Computed values

compound & symmetry & system & method & calculated band gap [eV] & measured \\
\hline
Sc6Ga2N & Fm-3m & (001) in-plane biaxial strain of +1% & LDA & 0.00 & - \\
MgO & Fm-3m & +1.5% uniaxial strain along [111] & WC & 4.46 & unstrained MgO (rock salt, Fm-3m): band gap = 7.7 eV \\
ScGaAl2N4 & Cmmm & under uniaxial strain of -1.2% in the [100] direction & PBE0 & 4.23 & - \\
Sr2Ru4Ge2AsP & Amm2 & (100) in-plane biaxial strain of -2% & PBEsol & 0.00 & - \\
PtRuNi2Si2 & P4mm & - & LDA & 0.00 & - \\
Rb2AgNbO4 & I-4 & - & HSE06 & 3.67 & - \\
KSiH3 & P21/m & in the RbSiH3 lattice & HSE06 & 3.04 & - \\
CaPb4S5 & I4/m & - & PBEsol & 0.97 & - \\
Au3Ag2In & P-6m2 & - & HISS & 0.00 & - \\
TaRu2RhAl2 & P4mm & - & WC & 0.00 & - \\
Sn3Ge5 & Cm & +3% biaxial strain in the (001) plane & rSCAN & 0.00 & - \\
YPdGa2 & R-3m & - & HSE06 & 0.00 & - \\